DFT results

[rev-vdW-DF2] solid Ti(C9H15N2)(C5H4tBu)Cl2 (C9H15N2 has SMILES CC(C)c1cc(C(C)C)[n-]n1), molecular crystal, space group C2/c, 4 formula units per primitive cell: nearest Ti–C distance between neighboring molecules = 4.18 angstrom